Simulation summary

| formula | symmetry | case | theory | remark | classical barrier to electron trapping by the defect in charge state +5, from configuration-coordinate curves [eV] |
|---|---|---|---|---|---|
| HfZrO4 | Pc | C on O's site, on the O site with 2 Hf + 2 Zr neighbours at a mean 2.19 Å, net spin 1 μB at charge +5 and 0 μB at charge +4 | HSE06 | it has rearranged away from the named sites; one charge is never the lowest (negative U); an unsure charge correction; a lower structure may be missing; from an extrapolated curve; such barriers missed their lab check, and real ones can be far lower | 1.16 |